First-principles data

Formula & System & Functional & Remark & Domain wall formation energy (< 0 when stripe domains are lower in energy) [meV/Å] & Maximum polar displacement within a domain as a fraction of the single-domain value \\
\hline
uncharged 180° domain wall in an NbOI2-type monolayer of NbOBr2 & at +4% strain along the metal-oxygen chain axis with the other axis held, started within a pair of chains, two walls per 2 cells & DFT-LDA & not checked against measurements; the wall may be at a saddle, and functionals differ widely & 1.74 & 0.98 \\